Simulation summary

compound, symmetry, system, theory, result
brucite-type H2CoO2, -, -0.8% biaxial strain in the (0001) plane, r2SCAN+rVV10, volume per atom 8 Å³/atom
trigonal MoSi4C5, "P3m1, no. 156", -, PW91, calculated band gap 0.0 eV
trigonal B2NAs, "P3m1, no. 156", on the lattice of B2NP, PET-OMat-S (machine-learned potential), lowest optical phonon frequency at Γ (imaginary shown as negative) 143.2 cm^-1
rhombohedral HfSSe, "R3m, no. 160", -, r2SCAN, volume per atom 24 Å³/atom